Computed values

With r²SCAN, we obtain for an ordered alloy with Sb on 1 of 16 Si sites in Si (space group Fd-3m, No. 227) (cell formula Si15Sb, SG F-43m, charge 0, shear plane (111), shear direction [11-2], other σij = 0) a true shear stress (at 1.4% shear strain) of 0.51 GPa, a true shear stress (at 3.5% shear strain) of 1.21 GPa, a true shear stress (at 7% shear strain) of 2.08 GPa, a true shear stress (at 10.5% shear strain) of 2.97 GPa, a true shear stress (at 14% shear strain) of 4.09 GPa and a true shear stress (at 17.5% shear strain) of 5.23 GPa.